formula	symmetry	functional	remark	energy of mixing from Ag2HgGeS2Te2 and Ag2HgGeO2Te2 in the C2 structure [meV/atom]
Ag2 Ge1 Hg1 O1 S1 Te2	P1	LDA	doubtful: it includes the strain energy of another functional's geometry	35.73